Calculated properties

Formula; System; Method; Remark; ETS − EIS, with the adsorbed reactant as initial state [eV]
the reaction HCOOH* → CHOH* + O* on Ru(0001) precovered with 1.3 dmpd per nm²; 1.59 nm² cell, dmpd: 2,4-dimethylpentadienyl; rev-vdW-DF2; this method missed its lab check on clean surfaces' barriers; 0.63